{"compound": "cobalt boride Co₂B", "space_group": "I4/mcm, no. 140", "system": "(211) facet", "method": "DFT (r2SCAN)", "electron work function [eV]": 5.0}